Simulation summary

Ag5Au3Sn4O12 in P-62m, wavelength: 633, thickness: 10 | r2SCAN, for the best-conducting or the mean polarisation | energy of the lowest plasmon for the best-conducting or the mean polarisation: 0.52 eV